compound & symmetry & system & method & remark & result \\
\hline
Fe$_4$SbP$_{10}$ & R3m, #160 & - & PBE & - & unit-cell parameter a 6.947 Å; c 18.06 Å \\
SiGeO$_4$ & P$\bar{4}$2$_1$m, #113 & - & LDA & - & electron effective mass m* 0.33 m₀ \\
AlCuNb$_2$ & Pmmm, #47 & under biaxial strain of +1% in the (001) plane & PET-MAD-S 1.6 (machine-learned potential) & - & volume 15.8 Å^3/atom \\
ZrGe$_3$O$_8$ & Cmmm, #65 & - & B3LYP & - & calculated band gap 4.01 eV \\
AlInNSb & Cm, #8 & with the lattice vectors of InGaNSb & r²SCAN & - & mean density of states in a window of roughly ±0.2 eV centred on E$_F$ 0.328 states/eV per atom; average v$_F$ 5.605 10⁵ m/s \\
Ni$_2$SeS & P$\bar{6}$m2, #187 & +3% uniaxial deformation along [1$\bar{1}$00] & r2SCAN+rVV10 & - & calculated band gap 0.00 eV \\
AlNi$_2$PtCu$_4$ & R$\bar{3}$m, #166 & - & EAM (force field) & - & elastic stiffness c11 200.9 GPa; elastic stiffness c12 84.96 GPa; elastic stiffness c13 51.26 GPa; elastic stiffness c33 216.3 GPa; elastic stiffness c44 30.62 GPa \\
Ga$_3$PAs$_2$ & Cc, #9 & - & MACE-MPA-0 (machine-learned potential) & - & energy relative to the Imm2 ordering -0.667 meV per atom \\
NbSiC$_2$ & P3m1, #156 & - & PET-OMat-S (machine-learned potential) & without LO-TO splitting & ω$_{max}$(Γ) 799 1/cm \\
rhombohedral Sb & R-3m & at 8 GPa & PBE & - & lowest zone-center optical phonon frequency (negative if imaginary) 68.81 1/cm \\
LiZn2O3 & C2/c & -2.4% uniaxial strain along [010] & PBEsol & - & energy difference ΔE with respect to the unstrained lattice 1.627 meV per atom; uniaxial stress (+ tensile, − compressive) -2.679 GPa \\
zinc-blende AlP & F-43m & +2.25% shear strain between [110] and [001] & GFN1-xTB (tight binding) & - & energy difference ΔE with respect to the unstrained lattice 1.657 meV per atom; τ$_{shear}$ 1.105 GPa \\
In$_2$TeSe & - & 2D form & LDA & - & E$_{form}$ -0.36 eV/atom \\
HfWSi$_2$O$_8$ & Imm2, #44 & under biaxial strain of +2% in the (001) plane & r²SCAN & - & maximum distance from Hf to its first-shell neighbors 2.176 Å; strain along the (001) plane normal -1.024 % \\
Zn$_5$Ni$_4$Pt & C2/m, #12 & - & PET-OMat-S (machine-learned potential) & without LO-TO splitting & ω$_{max}$(Γ) 238 1/cm \\
ordered Ba0.5Ca0.5ZrO3 & No. 123 & - & r²SCAN & - & calculated smallest direct gap 3.869 eV \\